| Compound | Space group | Case | Method | Result | experiment |
|---|---|---|---|---|---|
| PbSe₆Br₂ | C2/m, no. 12 | - | r2SCAN+rVV10 | enthalpy of formation -0.3 eV atom⁻¹ | - |
| Cs₂LiAlAs₂ | Ibam, no. 72 | - | r2SCAN+rVV10 | magnetization M 0.0 μ_B/atom | - |
| TiO | Pm3̄m, no. 221 | - | r2SCAN | mass per unit volume 4.76 g cm⁻³; formation energy with respect to competing phases 144 meV/atom; energy of cohesion 6.42 eV atom⁻¹; N(EF) 0.57 per eV per atom | TiO (cubic, Fm-3m): density 4.93 g/cm³; TiO (phase not stated): cohesive energy 1238.8 kJ/mol (standard enthalpy of atomisation at 298 K) |
| Ra₂LuSbO₆ | Fm3̄m, no. 225 | - | HSE06 | calculated direct band gap 5.12 eV; calculated energy gap including spin-orbit interaction 5.12 eV; mass per unit volume 9.33 g cm⁻³; formation energy with respect to competing phases -97 meV/atom | - |
| ordered Cs₀.₅Rb₀.₅N₃ | R3̄m, no. 166 | - | r2SCAN | magnetization M 0.0 μ_B/atom | - |
| Mg₂HfAl₅B₄ | P6̄m2, no. 187 | wavelength: 532, thickness: 10 | PBEsol, from the optical spectrum | intraband plasma frequency 7.26 eV | - |
| NaHg₂AlBr₆ | P1, no. 1 | - | r2SCAN+rVV10 | maximum phonon frequency ω_max at the Gamma point (no NAC) 406 cm-1; phonon frequency ω of the strongest Raman-active mode with 120 < ω < 400 cm⁻¹ 127 cm-1; absolute Raman efficiency of the dominant line in the 120–400 cm⁻¹ window 1045.2 10⁻⁹ per cm and steradian; combined scattering efficiency of all Raman peaks from 120 to 400 cm⁻¹ (longitudinal optical phonons omitted) 1393.3 10⁻⁹ per cm and steradian; fraction of the full spectrum's integrated Raman intensity due to the strongest line from 120 to 400 cm⁻¹ 55 % | - |
| Re₂Cu₈Al₅ | P3̄m1, no. 164 | - | r2SCAN+rVV10 | maximum plasma frequency over all directions 5.42 eV; plasma frequency anisotropy (ωp,max − ωp,min) 1.31 eV | - |
| SrNiSn3 | I4mm | - | r2SCAN | r2SCAN resistivity of a square wire of width 8 nm at room temperature 40.7 uOhm cm | - |
| LaRuN₂ | P4/mmm, no. 123 | - | isotropic Eliashberg theory in PBEsol | superconducting transition temperature from isotropic Eliashberg theory 2.2 K | - |
| CsNaO | P21/c | - | r2SCAN+rVV10 | calculated direct band gap 2.12 eV | - |
| TbPO4 | P21/c | - | r2SCAN | fully quasi-harmonic mean linear thermal expansivity at room temperature computed with r2SCAN 7.9 ppm/K; fraction of the positive contribution to thermal expansion canceled by modes with negative Grüneisen parameters at room temperature (r2SCAN) 2 % | - |
| PbBiTe₄ | P2/m, no. 10 | - | r2SCAN+rVV10 | α_sol (flat surface) 33 %; negative of the ratio of the real to the imaginary part of the permittivity at 300 nm 1.09; plasma frequency anisotropy ωp,mid/ωp,max along the principal axes 0.47 | - |
| LiUO₂(BO₃) | P1̄, no. 2 | - | r2SCAN+rVV10 | frequency of the lowest-lying optical mode 78 cm-1; highest phonon frequency at Γ with the non-analytical term correction 1484 cm-1; total width Δω of the hyperbolic spectral ranges 623 cm-1; lowest polar phonon frequency 219 cm-1 | - |
| pekovite (SrSi₂B₂O₈) | - | - | r2SCAN+rVV10 | magnetization M 0.0 μ_B/atom | - |
| Li₄Pd₇Ge₆ | Im3̄m, no. 229 | - | a learned potential, quasi-harmonic to first order, on a structure that the potential relaxed and DFT didn't | αc (300 K, MLIP) 12.1 ppm/K | - |
| HgCd3S4 | P-3m1 | - | r2SCAN+rVV10 | enthalpy of formation -0.5 eV atom⁻¹ | - |
| TcAl2 | I4/mmm | - | r2SCAN | calculated Eg 0.0 eV | - |
| ScC | C2/m, no. 12 | - | r2SCAN | V/N 13 Å^3/atom | - |
| LiRuGa₂ | Fm3̄m, no. 225 | - | LDA | spin-fluctuation repulsion μs 0.08 | - |
| YRu₂P₂ | I4/mmm, no. 139 | - | PBEsol, at 300 K with vibrations | V(300 K) from PBEsol including phonons 15.39 Å^3/atom | - |
| LiBH₄ | Pnma, no. 62 | - | rev-vdW-DF2 | mass per unit volume 0.72 g cm⁻³; formation energy with respect to competing phases -55 meV/atom | density 660 kg/m³ (298 K) |
| NaHgP | P6₃mc, no. 186 | - | r2SCAN | enthalpy of formation -0.3 eV atom⁻¹ | - |
| half-Heusler HfIrSb | F-43m | - | r2SCAN with spin-orbit coupling | E_inv (r2SCAN, negative for inverted bands) 1.26 eV | - |